First-principles data

orthorhombic silver(III) oxide (space group No. 43); DFT (r2SCAN); B0 95 GPa
orthorhombic cesium tetrathiomolybdate (space group No. 62); r2SCAN+rVV10; theoretical energy band gap 1.97 eV
tetragonal K4Ta3O10 (space group No. 139); DFT (r2SCAN); B0 121 GPa
rhombohedral LiAsTeO6 (space group No. 146); DFT (r2SCAN); net spin moment 0.00 Bohr magnetons per atom